Calculated properties

## wolframite-type MgWO4 (space group P2/c)
r²SCAN results
r2SCAN electronic dielectric constant: 4.10

## Cu2Ga2Te3S (space group C2, no. 5)
r²SCAN results
r2SCAN electronic dielectric constant: 10.68

## InGaF4 (space group P21/c, no. 14)
r²SCAN results
r2SCAN electronic dielectric constant: 3.40

## HfW2N4 (space group Pbcn)
r²SCAN results
r2SCAN electronic dielectric constant: 12.07

## AlTaN2 (space group P63/mmc)
r²SCAN results
r2SCAN electronic dielectric constant: 10.42

## YSbSi2As8Te6 (space group P3, no. 143)
r²SCAN results
r2SCAN electronic dielectric constant: 9.85

## Ga5Al3GeO14 (space group C2/m, no. 12)
r²SCAN results
r2SCAN electronic dielectric constant: 3.42

## La3Bi9O16(NO3)4 (space group Pmm2, no. 25)
r²SCAN results
r2SCAN electronic dielectric constant: 4.52

## Na2TiS3 (space group C2/m, no. 12)
r²SCAN results
r2SCAN electronic dielectric constant: 7.40

## W3TeS5 (space group Cm, no. 8)
r²SCAN results
r2SCAN electronic dielectric constant: 11.26

## rock-salt MgSe
r²SCAN results
r2SCAN electronic dielectric constant: 5.76
measured: electronic permittivity = 5.9 (rock salt)

## KCaBiF6 (space group Cmcm, no. 63)
r²SCAN results
r2SCAN electronic dielectric constant: 2.51

## Ba3NF3 (space group P21/m, no. 11)
r²SCAN results
r2SCAN electronic dielectric constant: 3.60

## Rb2CaCdF6 (space group I4/m, no. 87)
r²SCAN results
r2SCAN electronic dielectric constant: 2.18

## GaAl4N5 (space group I-4, no. 82)
r²SCAN results
r2SCAN electronic dielectric constant: 4.47

## BaPb2TeSe2 (space group P-3m1, no. 164)
r²SCAN results
r2SCAN electronic dielectric constant: 10.43

## Al4SbSiTe3 (space group C2/m, no. 12)
r²SCAN results
r2SCAN electronic dielectric constant: 8.12

## Ca5Mg4N6 (space group C2/m, no. 12)
r²SCAN results
r2SCAN electronic dielectric constant: 5.41

## chalcopyrite BeSnAs2
r²SCAN results
r2SCAN electronic dielectric constant: 11.40

## Rb4NaLi3O4 (space group Cm, no. 8)
r²SCAN results
r2SCAN electronic dielectric constant: 3.07

## Zn2InGaO5 (space group P63/mmc, no. 194)
r²SCAN results
r2SCAN electronic dielectric constant: 4.07

## B7O2N5F2 (space group P21, no. 4)
r²SCAN results
r2SCAN electronic dielectric constant: 2.87

## calcite-type ScBO3
r²SCAN results
r2SCAN electronic dielectric constant: 3.63

## Cs11La13N2Se3S20 (space group Pm)
r²SCAN results
r2SCAN electronic dielectric constant: 4.72

## Cs2CaCdCl6 (space group Fm-3m)
r²SCAN results
r2SCAN electronic dielectric constant: 2.86

## Cd3Zn7Al4Se15 (space group Cm, no. 8)
r²SCAN results
r2SCAN electronic dielectric constant: 6.48

## BaAg2SiS4 (space group I222)
r²SCAN results
r2SCAN electronic dielectric constant: 5.74

## NbO(AsO4) (space group Pna21, no. 33)
r²SCAN results
r2SCAN electronic dielectric constant: 3.97

## Cd2ScTaO6 (space group P21/c, no. 14)
r²SCAN results
r2SCAN electronic dielectric constant: 4.97

## Sr2Ag2SeSF2 (space group P4mm, no. 99)
r²SCAN results
r2SCAN electronic dielectric constant: 4.92

## Na2Cu2MgZnTe4 (space group Pm, no. 6)
r²SCAN results
r2SCAN electronic dielectric constant: 6.86

## Ba3V2O8 (space group R-3m, no. 166)
r²SCAN results
r2SCAN electronic dielectric constant: 3.68